Simulation summary

[r2SCAN on HSE06 geometries] ZrSiO4 (zirconium silicate) (I41/amd, No. 141), H–H defect pair (H_i–H_i), charge -1, spin 1/2, about C1 symmetry, nucleus: H with 1 H at 0.74 Å and 2 Zr at 2.31 to 2.46 Å, part of the defect, 2.31 Å from the atom with the most spin (remark: this charge is never the stable one): ¹H isotropic hyperfine coupling constant = -1.45 MHz, axial component b of the ¹H hyperfine tensor (with A∥ = a + 2b) = 8.82 MHz, Voronoi atomic spin population ρ = 0.065 electrons
[HSE06 on r2SCAN geometries] amorphous indium gallium zinc oxide with an atomic ratio of In:Ga:Zn = 1:1:4, O atom (bonded to 1 In and 3 Zn; to 1 In and 2 Zn without the defect; 2.78 Å from the defect) at interstitial H (charge -1; as a hydroxyl; nearest metals Ga at 2.5 Å, Zn at 2.6 Å, Zn at 2.6 Å, Zn at 2.9 Å and Ga at 2.9 Å) (remark: such values missed their lab check; a learned potential made the glass; it may ionize in a larger cell; metals trap two of the electrons, and in HSE06 such forms are almost never as stable as charge +1): electric quadrupole coupling constant C_Q of the O-17 nucleus = -1.86 MHz
[PBEsol on r2SCAN+rVV10 geometries] a free-standing (011) film of 8 cation layers cut from polar orthorhombic (Pca21) Hf0.5Zr0.5O2, polar axis c, Hf and Zr in alternate planes, with 1 × (O replaced by NH) on each face per 37 Å² cell (remark: not checked against measurements): relative energy of the parent bulk polymorph, referenced to bulk monoclinic P21/c = 55.2 meV per cation
[RPBE on r2SCAN geometries] HfB2 (P6/mmm), V migration by the vacancy mechanism, on Hf's site, paired with a vacancy of Hf (remark: not checked against measurements; activation energies built on it missed their lab check): activation energy for migration within the (001) plane = 5.78 eV, upper bound on the migration barrier for three-dimensional diffusion = 8.45 eV, highest transition-state energy among the impurity hops, referenced to the ground-state impurity–vacancy complex = 5.10 eV
[r2SCAN+rVV10 on rev-vdW-DF2 geometries] bare (001)-oriented monoclinic ZrO2 surface, ordered monolayer of the sulfonic acid C4H10O3S (R-SO3H → RSO3* + H*, R = butyl, H* on a surface anion), 3.73 molecules/nm², 1 per cell (remark: not checked against measurements; the surface may rebuild to a lower form): grafting energy per molecule from the vapour onto the ungrafted surface (favourable when negative) = -3.26 eV
[harmonic transition-state theory on rev-vdW-DF2] Ir(CH2CHCH2)3(ads) → Ir(CH2CHCH2)2(CH2CHCH)(ads) + H(ads) on Ir(211) at a CO precoverage of 7.7 nm⁻², A = 1.82 nm² (remark: this method missed its lab check on clean surfaces' barriers; may be too fast, as any rise to the separated fragments isn't counted): log10(k_f/s⁻¹) at 200 °C = 6.4, log10(k_f/s⁻¹) at 300 °C = 7.5, log10(k_f/s⁻¹) at 400 °C = 8.3
[r2SCAN+rVV10] β-Si3N4(0001) (NH2: 6.0 nm⁻², NH: 6.0 nm⁻²), band of the Si-I stretch of I bonded to Si (mixed with the skeletal bend at SiH2 bonded to I and N; one mode per cell) at the reacting site after the step N-H* + SiH2I2 → N-SiH2I* + HI, simulation cell of 1.5 nm² (remark: the product may have lower forms; less sure, as it couples to atoms that were held): contribution of the assigned motion to the band = 71 %
[r2SCAN+rVV10] non-crystalline LaAlO3, reaction Al-O + CH3OH → Al-OCH3 + H-O of one molecule with one Al-O bond, at a single typical bond 1.81 Å long, where the attacked aluminum has 4 Al–O bonds and the leaving oxygen has 2 O–Al and 2 O–La bonds, the reacting one at 94°, 97° and 158° to the others (remark: this method missed its lab check on reaction energies; a learned potential made the glass; other bonds change too; the search is unsure in glasses with a metal; the attacked bond doesn't fully break): ΔG_r (T = 25 °C, p_i = 1 bar for every gas) = 2.57 eV, ΔG_r (T = 400 °C, p_i = 1 bar for every gas) = 3.33 eV, ΔG_r (T = 900 °C, p_i = 1 bar for every gas) = 4.30 eV
[HSE06 ΔSCF on r2SCAN geometries] zinc-blende GaAs (F-43m), As on Ga's site next to Zn on Ga's site, charge +1, atom: Zn with 4 As at 2.42 to 2.48 Å, part of the defect (remark: such values missed their lab check, which had only other elements; one k-point can split like atoms by about 0.3 eV): Zn 2p core-level binding energy shift relative to substitutional Zn on the Ga site in charge state -1 = 0.56 eV
[GGA-PBEsol] Co (cobalt) (Fm-3m, No. 225), stretched along [100], otherwise unconstrained: elastic strain energy per atom under a tensile strain of 1% = 0.7 meV per atom, elastic strain energy per atom under a tensile strain of 2.5% = 4.2 meV per atom, elastic strain energy per atom under a tensile strain of 5% = 16.2 meV per atom, elastic strain energy per atom under a tensile strain of 7.5% = 35.3 meV per atom, elastic strain energy per atom under a tensile strain of 10% = 61.4 meV per atom, elastic strain energy per atom under a tensile strain of 12.5% = 95.0 meV per atom
[r²SCAN] diamond (Fd-3m) with 0.781% of the C atoms replaced by Te (1.4×10²¹ cm⁻³), neutral dopants in a periodic supercell, lattice constants fixed at the undoped r2SCAN values, 3m site symmetry, without SOC (remark: not checked against measurements; another form is close in energy, and other methods may prefer it): calculated ⟨E⟩ − E_v of the impurity band in the bandgap = 3.66 eV, calculated E_min − E_VBM for the impurity band in the gap = 3.37 eV, calculated top of the impurity band in the band gap, measured from the valence band maximum = 3.84 eV, fractional occupancy f of the in-gap impurity band = 100 %, Te contribution to the impurity band in the band gap = 35 %, fraction of the in-gap impurity band localized on the nearest neighbors of Te = 31 %
[HSE] MgO (Fm-3m), Pt on Mg's site, net spin 1 μB at charge +1 and 2 μB at charge 0 (remark: a lower electronic state was found; the carrier changes its orbital on the way; such barriers missed their lab check, and real ones can be far lower): classical electron trapping barrier from configuration-coordinate potential energy curves, defect charge +1 before capture = 0.30 eV, Marcus activation energy for electron capture by the defect in charge state +1 = 0.36 eV, E_b (Marcus), hole capture, q = 0 = 0.39 eV
[PBEsol on r2SCAN geometries] TaSi2 (P6222), Os on Si's site (remark: not checked against measurements): dissolution energy of Os with elemental bulk Os and Si as reference states = 2.12 eV
[r2SCAN on HSE06 geometries] rutile tin dioxide, Mn replacing Sn (Mn_Sn), charge 0, spin 3/2, about D2h symmetry, nucleus: O with 3 Sn at 2.06 to 2.08 Å, 4.62 Å from the atom with the most spin, mean of 2 alike: ¹⁷O NQCC = 6.58 MHz, Voronoi atomic spin population ρ = -0.004 electrons
[BEEF-vdW on rev-vdW-DF2 geometries] bare rutile TiO2(110), ordered monolayer of C6H6O (R-OH → RO* + H*, R = phenyl, H* on a surface anion) (remark: not checked against measurements; sensitive to the slab's thickness; a small difference, which magnifies errors; at one density or more, not every molecule is bonded to the surface; at one density or more, protons moved, so the layer isn't quite the equation's product): reaction energy per additional molecule as coverage goes from 3.49 to 5.23 nm⁻² (negative if favourable) = -0.2 eV
[transition-state theory on RPBE//r2SCAN+rVV10] fluorinated (111) surface of bixbyite Y2O3 (9.3 F per nm²), etch step *YF3 + *O + HF(g) + H2O(g) → *YF3-F + *O-H + H2O(g) (HF splitting its H-F bond over YF3 and O, with H2O as the proton's relay), in-plane cell area of 1.94 nm² (remark: not checked against measurements; the surface has many forms, and lower ones may exist): log10 of the rate constant in s⁻¹ for passage from the adsorbed state through the TS at 25 °C = -7.1, log10 of the rate constant in s⁻¹ for passage from the adsorbed state through the TS at 250 °C = 1.3, log10 of the rate constant in s⁻¹ for passage from the adsorbed state through the TS at 600 °C = 5.7
[GGA-PBEsol] Pca2₁ ZrO2 with 6.25% Ba on cation sites, compensated by vacancies on 3.12% of O sites, (001) film, 0% biaxial strain, Zr30Ba2O62 SQS cell, homogeneous polarization switching via Pbcm with O crossing the cation planes (remark: not checked against measurements): polarization switching barrier = 117.4 meV per formula unit, energy difference between the reversed and initial states at fixed dopant positions = 0.1 meV per formula unit, P_s along c (ΔP/2) = 60.3 μC/cm²
[RPBE] Ni (nickel) (Fm-3m, No. 225), vacancy-trapped phosphorus, ferromagnetic phase exposed to P2 at 1 bar, equilibrated vacancy population, in the absence of compound formation (remark: not checked against measurements; beyond the dilute limit, so only a formal value): common logarithm of the equilibrium P-to-host atom ratio in solid solution at 100 °C = 16.1, common logarithm of the equilibrium P-to-host atom ratio in solid solution at 400 °C = 7.2, common logarithm of the equilibrium P-to-host atom ratio in solid solution at 800 °C = 3.2
[r²SCAN] cubic scandia, H–vacancy defect pair (H_i–V_Sc), charge 0, C1 symmetry, local vibrational mode: the highest of 4, mainly a stretch of O-H (remark: rough, as the stretch pulls hard on its neighbours): harmonic vibrational wavenumber = 3454 cm⁻¹, harmonic wavenumber with deuterium substituted for the hydrogen atom of the defect = 2516 cm⁻¹, harmonic vibrational frequency with ¹⁸O substituted for ¹⁶O at an O site 0.98 Å from the defect H atom = 3443 cm⁻¹
[PBEsol ΔSCF on r2SCAN geometries] tetragonal tin monoxide, H–Na defect pair (H_i–Na_Sn), charge 0, atom: Sn with 3 O at 2.11 to 2.20 Å, 3.7 Å from the defect (remark: such values missed their lab check, which had only other elements): ΔE_B(Sn 3d) relative to the perfect crystal = -0.01 eV
[r2SCAN+rVV10] CF2=CF-CF=CF2 adsorbed on pristine Cu(100), molecular adsorption, coverage 0.99 nm⁻²: closest bonding distance of adsorbate C to surface Cu = 1.97 Å, closest bonding distance of adsorbate F to surface Cu = 2.23 Å, largest Δr(C–C) upon adsorption = 0.174 Å, maximum change in C–F bond length upon adsorption = 0.122 Å
[r2SCAN+rVV10] α-cristobalite SiO2(101) with 4.9 single silanols per nm², band of the bend of OH bonded to Si (mixed with the Si-O stretch of O bonded to Ru and Si; motion of the slab's own bonds; the 2nd highest in wavenumber of 3 such; one mode per cell) at the reacting site after the step O-Ru(C5H5)(CO)2* + H2O → O-Ru(OH)(CO)2* + CpH (earlier: RuCpEt(CO)2 binds at O-H and loses Et as C2H6), 1.6 nm² cell (remark: the product may have lower forms): contribution of the assigned motion to the band = 44 %
[r2SCAN + harmonic transition-state theory] oxygen vacancy (V_O) in the vicinity of the Al2O3/Si(001) interface, 2.8 Å into the amorphous Al2O3 from interface 1, the upper (001) face of Si against Al2O3, total charge 0, reaction: the O vacancy + H2 → 2 H on its cations (remark: one path at one site in one model; only H's modes are counted; no tunnelling; not checked against measurements): H/D KIE for the forward step at 125 °C = 2.7, H/D KIE for the forward step at 400 °C = 2.3, ratio of reverse rate constants for H and D, k_r(H)/k_r(D), at 125 °C = 2.0, ratio of reverse rate constants for H and D, k_r(H)/k_r(D), at 400 °C = 1.6
[r²SCAN] amorphous Ga-Zn oxide (Ga:Zn = 1:1), H atom (neighbours Ga at 1.63 Å (which has 3 O), Ga at 2.03 Å (3 O); nearest O at 2.85 and 2.93 Å) at an O vacancy holding one H (charge 0; as H on metal; the missing O was bonded to 3 Ga; nearest metals Ga at 1.9 Å, Ga at 2.0 Å, Ga at 2.4 Å, Zn at 2.9 Å and Zn at 3.4 Å) (remark: a learned potential made the glass; it may ionize in a larger cell; this form is never the stable one in HSE06): l = 0 component of the spin population in the atom's PAW augmentation sphere = -0.007 electrons